[rev-vdW-DF2] HfSnS2Te2 (space group Imma): density of states within about 0.4 eV of the Fermi energy = 0.332 states/eV per atom
[HSE06] ordered Ge0.75Si0.25C (space group Pm), silicon-site gallium, 1 in 4: density of states within about 0.4 eV of the Fermi energy = 0.190 states/eV per atom
[HSE06] BaAu3Ge (space group P4/nmm), gold-site indium (site 1 of 3), 16.7% In: density of states within about 0.4 eV of the Fermi energy = 0.367 states/eV per atom
[LDA] Nb8V (space group I4/mmm): density of states within about 0.4 eV of the Fermi energy = 1.448 states/eV per atom
[HSE06] CrZr2TaC4 (space group Cmmm), neutral carbon monovacancy (next to 1 Cr, 1 Ta and 4 Zr), 32-atom cell: density of states within about 0.4 eV of the Fermi energy = 0.130 states/eV per atom, spin polarization near E_F = -10.31 %, M_tot per cell = 10.55 μB, maximum spin magnetic moment on a single atom = 2.687 μB
[r2SCAN] Mg2NbRh4In (space group P4/mmm), Ge substituting for In, 1 in 4: density of states within about 0.4 eV of the Fermi energy = 0.359 states/eV per atom
[HSE06] MgRu6As4 (space group P-6m2): density of states within about 0.4 eV of the Fermi energy = 0.366 states/eV per atom
[OFR2] Ir7Si (space group Fm-3m), neutral silicon monovacancy, 32-atom cell (remark: doubtful: the k-mesh, or the interpolation on it, may be too coarse): density of states within about 0.4 eV of the Fermi energy = 0.875 states/eV per atom